[HSE06] sodalite-type Al₆Cd₄O₁₂Te: computed band gap = 3.86 eV